At the r²SCAN level, YPt$_2$GaSi [P4/nmm, no. 129] shows a D$_{calc}$ of 10.83 g cm⁻³, a ΔE vs. competing phases of -32 meV/atom, a cohesive energy per atom of 5.73 eV/atom and a density of states at the Fermi energy of 0.47 per eV per atom. At the r2SCAN+D4 level, SbAsO$_4$ [P2$_1$/m, no. 11] shows a D$_{calc}$ of 4.88 g cm⁻³ and a ΔE vs. competing phases of 26 meV/atom. According to r²SCAN, Pt2ZnAl2Si [I-42d] has a D$_{calc}$ of 8.92 g cm⁻³, a ΔE vs. competing phases of 50 meV/atom, a cohesive energy per atom of 4.86 eV/atom and a density of states at the Fermi energy of 0.36 per eV per atom. According to r2SCAN+rVV10, BaIr2GaAl [P4/nmm] has a D$_{calc}$ of 9.58 g cm⁻³, a ΔE vs. competing phases of 42 meV/atom, a cohesive energy per atom of 5.52 eV/atom and a density of states at the Fermi energy of 0.45 per eV per atom. According to r2SCAN+rVV10, Ba$_5$Pb$_3$ [P6$_3$/mcm, no. 193] has a D$_{calc}$ of 6.02 g cm⁻³, a cohesive energy per atom of 3.22 eV/atom and a density of states at the Fermi energy of 0.95 per eV per atom. At the r²SCAN level, CeTh7O16 [R-3m] shows a D$_{calc}$ of 9.64 g cm⁻³, a ΔE vs. competing phases of 3 meV/atom and a cohesive energy per atom of 7.92 eV/atom. At the r²SCAN level, La3GdW6O24 [C2] shows a D$_{calc}$ of 6.81 g cm⁻³, a ΔE vs. competing phases of 31 meV/atom and a cohesive energy per atom of 6.70 eV/atom. According to r²SCAN, HgTiTe$_2$ [P6$_3$/mmc, no. 194] has a D$_{calc}$ of 6.30 g cm⁻³, a cohesive energy per atom of 2.99 eV/atom and a density of states at the Fermi energy of 0.319 per eV per atom. At the r2SCAN+rVV10 level, NaMoAs$_2$ [P$\bar{6}$m2, no. 187] shows a D$_{calc}$ of 5.90 g cm⁻³, a cohesive energy per atom of 3.64 eV/atom and a density of states at the Fermi energy of 0.768 per eV per atom. At the r2SCAN+rVV10 level, Sc$_4$AlZrN$_4$ [P6$_3$/mmc, no. 194] shows a D$_{calc}$ of 4.41 g cm⁻³, a ΔE vs. competing phases of 73 meV/atom, a cohesive energy per atom of 6.42 eV/atom and a density of states at the Fermi energy of 0.28 per eV per atom. Measurements on LaAl4 (I4/mmm) find a density of 4.08 g/cm³ (tetragonal, X-ray density). According to r²SCAN, LaAl$_4$ [I4/mmm, no. 139] has a D$_{calc}$ of 3.86 g cm⁻³, a ΔE vs. competing phases of 5 meV/atom, a cohesive energy per atom of 4.04 eV/atom and a density of states at the Fermi energy of 0.50 per eV per atom. According to r²SCAN, Ta$_{55}$Sb$_8$Se$_{10}$ [C2, no. 5] has a D$_{calc}$ of 13.29 g cm⁻³, a ΔE vs. competing phases of 76 meV/atom, a cohesive energy per atom of 6.85 eV/atom and a density of states at the Fermi energy of 0.63 per eV per atom. According to r2SCAN+U, Ni$_3$Ga$_2$GeO$_8$ [P2$_1$3, no. 198] has a D$_{calc}$ of 6.09 g cm⁻³ and a ΔE vs. competing phases of 20 meV/atom. At the r2SCAN+rVV10 level, Ca2ZnSn2O7 [Cmc21] shows a D$_{calc}$ of 5.56 g cm⁻³, a ΔE vs. competing phases of 97 meV/atom and a cohesive energy per atom of 5.08 eV/atom. According to r²SCAN, Ti12CuB6C6 [No. 2] (nonmagnetic calculation) has a D$_{calc}$ of 4.77 g cm⁻³, a cohesive energy per atom of 6.56 eV/atom and a density of states at the Fermi energy of 0.282 per eV per atom. At the r2SCAN+rVV10 level, NaScMg$_2$Hf$_2$ [P$\bar{6}$m2, no. 187] shows a D$_{calc}$ of 5.50 g cm⁻³, a cohesive energy per atom of 3.59 eV/atom and a density of states at the Fermi energy of 1.166 per eV per atom. At the r2SCAN+rVV10 level, Zn$_3$BeO$_4$ [Pmn2$_1$, no. 31] shows a D$_{calc}$ of 5.43 g cm⁻³, a ΔE vs. competing phases of 20 meV/atom and a cohesive energy per atom of 4.50 eV/atom. According to r²SCAN, LaNb$_3$O$_9$ [P2$_1$2$_1$2$_1$, no. 19] has a D$_{calc}$ of 5.88 g cm⁻³, a ΔE vs. competing phases of -1 meV/atom and a cohesive energy per atom of 6.89 eV/atom. According to r²SCAN, MnPtAu [Imm2, no. 44] has a D$_{calc}$ of 15.62 g cm⁻³, a ΔE vs. competing phases of 90 meV/atom, a cohesive energy per atom of 4.51 eV/atom and a density of states at the Fermi energy of 0.29 per eV per atom. At the r2SCAN+U level, Li$_2$MnSc$_2$O$_5$ [C2/m, no. 12] shows a D$_{calc}$ of 3.89 g cm⁻³ and a ΔE vs. competing phases of 30 meV/atom. When BeTe (F-43m) is measured, the density is 5.09 g/cm³ (zincblende, calculated (X-ray) density) and the cohesive energy is 661 kJ/mol (heats of formation). At the r²SCAN level, beryllium telluride [F$\bar{4}$3m, no. 216] shows a D$_{calc}$ of 4.99 g cm⁻³, a ΔE vs. competing phases of -465 meV/atom and a cohesive energy per atom of 3.50 eV/atom. According to r²SCAN, LiTaB$_3$ [P6/mmm, no. 191] (no spin) has a D$_{calc}$ of 6.99 g cm⁻³, a cohesive energy per atom of 6.16 eV/atom and a density of states at the Fermi energy of 0.207 per eV per atom. At the r2SCAN+rVV10 level, CsLa$_7$As$_4$Te$_2$Se [I$\bar{4}$m2, no. 119] shows a D$_{calc}$ of 5.80 g cm⁻³, a ΔE vs. competing phases of 66 meV/atom, a cohesive energy per atom of 5.12 eV/atom and a density of states at the Fermi energy of 0.48 per eV per atom. According to r2SCAN+rVV10, KHTeO$_3$ [P2$_1$/c, no. 14] has a D$_{calc}$ of 3.65 g cm⁻³, a ΔE vs. competing phases of 62 meV/atom and a cohesive energy per atom of 3.73 eV/atom.